Mg2AuBi (No. 123) by DFT (r2SCAN) → average QTAIM charge of Mg 1.56 e, average QTAIM charge of Au -2.13 e, average QTAIM charge of Bi -0.99 e
ZrPdIn5 (No. 123) by DFT (r2SCAN) → average QTAIM charge of Zr 1.19 e, average QTAIM charge of Pd -0.83 e, average QTAIM charge of In -0.07 e
Co2Zn2B (P4/mbm) by DFT (r2SCAN) → average QTAIM charge of Co -0.15 e, average QTAIM charge of Zn 0.30 e, average QTAIM charge of B -0.29 e
ZnCr5S8 (No. 119) by DFT (r2SCAN) → average QTAIM charge of Zn 0.98 e, average QTAIM charge of Cr 1.38 e, average QTAIM charge of S -0.99 e
La5Sc2Mg (No. 107) by DFT (r2SCAN) → average QTAIM charge of La -0.04 e, average QTAIM charge of Sc 0.23 e, average QTAIM charge of Mg -0.27 e
NaTlPuF6 (P-31c) by r²SCAN+U → average QTAIM charge of Na 0.91 e, average QTAIM charge of Tl 0.92 e, average QTAIM charge of Pu 2.73 e, average QTAIM charge of F -0.76 e
Mn3RuIr12 (No. 123) by DFT (r2SCAN) → average QTAIM charge of Mn 1.02 e, average QTAIM charge of Ru 0.41 e, average QTAIM charge of Ir -0.29 e
Ac(SeO4)Cl (No. 12) by DFT (r2SCAN) → average QTAIM charge of Ac 2.42 e, average QTAIM charge of Se 3.04 e, average QTAIM charge of Cl -0.76 e, average QTAIM charge of O -1.18 e
Ni4Pt4Cu5 (No. 87) by DFT (r2SCAN) → average QTAIM charge of Ni 0.23 e, average QTAIM charge of Pt -0.56 e, average QTAIM charge of Cu 0.26 e
Ba5Al5Sn (No. 187) by DFT (r2SCAN) → average QTAIM charge of Ba 1.08 e, average QTAIM charge of Al -0.65 e, average QTAIM charge of Sn -2.13 e
C7H11MnN2O4P (No. 4) by r²SCAN+rVV10 → average QTAIM charge of N -1.24 e, average QTAIM charge of H 0.20 e, average QTAIM charge of Mn 1.55 e, average QTAIM charge of C 0.14 e, average QTAIM charge of P 3.68 e, average QTAIM charge of O -1.48 e
NbRhZn2 (No. 59) by DFT (r2SCAN) → average QTAIM charge of Nb 1.18 e, average QTAIM charge of Rh -1.11 e, average QTAIM charge of Zn -0.03 e
RbPaV2O8 (No. 164) by DFT (r2SCAN) → average QTAIM charge of Rb 0.91 e, average QTAIM charge of Pa 3.08 e, average QTAIM charge of V 2.27 e, average QTAIM charge of O -1.07 e
ScHf3 (Pmmn) by DFT (r2SCAN) → average QTAIM charge of Sc 1.26 e, average QTAIM charge of Hf -0.42 e
Mg5Ni6In (No. 65) by DFT (r2SCAN) → average QTAIM charge of Mg 1.57 e, average QTAIM charge of Ni -1.30 e, average QTAIM charge of In -0.01 e
TiPd12Bi3 (No. 123) by DFT (r2SCAN) → average QTAIM charge of Ti 1.59 e, average QTAIM charge of Pd -0.29 e, average QTAIM charge of Bi 0.63 e
CrV3O8 (No. 8) by r²SCAN+U → average QTAIM charge of Cr 1.95 e, average QTAIM charge of V 2.25 e, average QTAIM charge of O -1.09 e
Cd2PbAs2 (No. 164) by r²SCAN+rVV10 → average QTAIM charge of Cd 0.52 e, average QTAIM charge of Pb 0.77 e, average QTAIM charge of As -0.90 e
YNiSn2 (No. 71) by DFT (r2SCAN) → average QTAIM charge of Y 1.63 e, average QTAIM charge of Ni -0.73 e, average QTAIM charge of Sn -0.45 e
La2ZnAl (Fm-3m) by DFT (r2SCAN) → average QTAIM charge of La 1.11 e, average QTAIM charge of Zn -0.87 e, average QTAIM charge of Al -1.35 e
GeAs2O7 (No. 2) by DFT (r2SCAN) → average QTAIM charge of Ge 2.66 e, average QTAIM charge of As 2.89 e, average QTAIM charge of O -1.21 e
Mn3O4 (No. 12) by r²SCAN+U → average QTAIM charge of Mn 1.72 e, average QTAIM charge of O -1.29 e
Y3S2 (No. 166) by DFT (r2SCAN) → average QTAIM charge of Y 1.13 e, average QTAIM charge of S -1.70 e
α-VO(SO4) by r²SCAN+U+rVV10 → average QTAIM charge of V 2.20 e, average QTAIM charge of S 4.12 e, average QTAIM charge of O -1.26 e
InGaMo2O8 (No. 164) by r²SCAN+U → average QTAIM charge of In 0.94 e, average QTAIM charge of Ga 2.13 e, average QTAIM charge of Mo 2.78 e, average QTAIM charge of O -1.08 e
Rb2Ag2ZrSe4 (C222) by r²SCAN+rVV10 → average QTAIM charge of Rb 0.82 e, average QTAIM charge of Ag 0.18 e, average QTAIM charge of Zr 1.85 e, average QTAIM charge of Se -0.96 e
Y2IrAl7Ge4 (No. 113) by DFT (r2SCAN) → average QTAIM charge of Y 1.65 e, average QTAIM charge of Ir -5.15 e, average QTAIM charge of Al 1.53 e, average QTAIM charge of Ge -2.21 e
Y4NiPd (No. 15) by DFT (r2SCAN) → average QTAIM charge of Y 1.21 e, average QTAIM charge of Ni -2.26 e, average QTAIM charge of Pd -2.59 e
ZnSiP (C2/m) by DFT (r2SCAN) → average QTAIM charge of Zn 0.65 e, average QTAIM charge of Si 0.49 e, average QTAIM charge of P -1.14 e
LaPd2Pt (No. 123) by DFT (r2SCAN) → average QTAIM charge of La 1.52 e, average QTAIM charge of Pd -0.36 e, average QTAIM charge of Pt -0.79 e
C10H15ClN4O4 (No. 4) by r²SCAN+rVV10 → average QTAIM charge of C 0.58 e, average QTAIM charge of H 0.10 e, average QTAIM charge of O -0.85 e, average QTAIM charge of N -0.91 e, average QTAIM charge of Cl -0.32 e
PaMn2Si2C (No. 123) by DFT (r2SCAN) → average QTAIM charge of Pa 1.75 e, average QTAIM charge of Mn 0.56 e, average QTAIM charge of Si -0.70 e, average QTAIM charge of C -1.47 e